Calculated properties

DFT (PBEsol) gives TaNbW₂ (space group F4̄3m) (under 6 GPa pressure) a V/N of 16.1 Å^3/atom.